Zr2MnZn [P4/mmm, #123] by r2SCAN meta-GGA → bare Drude plasma energy 3.95 eV, lowest of the three principal unscreened plasma energies 3.57 eV, lowest plasmon excitation energy 15.27 eV, −Re(ε)/Im(ε) at a wavelength of 633 nm 0.14, solar absorptance of an opaque sample 43 %, visible transmittance T_vis at a film thickness of 10 nm 28 %
La2Pt4InGe3 [P-4m2] by r2SCAN meta-GGA → orbital-resolved DOS at EF for Ge 4p (eV⁻¹ per Ge atom) 0.41
BaSrSn2 [Amm2] by r2SCAN meta-GGA → electron occupation of the 5p subshell per barium atom 6.0, band center ε_5p − EF of occupied Ba states -14.18 eV, electron occupation of the 5s subshell per tin atom 1.6, band center ε_5s − EF of occupied Sn states -7.26 eV, electron occupation of the 5p subshell per tin atom 3.6, band center ε_5p − EF of occupied Sn states -1.98 eV
BaAg2SiTe2S2 [C2, #5] by r²SCAN+rVV10 → shortest Si–S bond length 2.11 angstrom, shortest Si–Te bond length 2.53 angstrom, shortest Ag–Te bond length 2.68 angstrom, shortest Ag–S bond length 2.70 angstrom, shortest Ba–S bond length 3.28 angstrom